Simulation summary

Q: What does HSE06+D3(BJ) give for Sn5S6Te4 (space group P3m1) (+1.6% biaxial strain in the (0001) plane)?
A: The N(E) within ~0.4 eV of E_F is 0.120 states/eV per atom.

Task: estimate the TM result for Ge3Sc2Se3Te3 (space group R3m).
Answer: N(E) within ~0.4 eV of E_F 0.208 states/eV per atom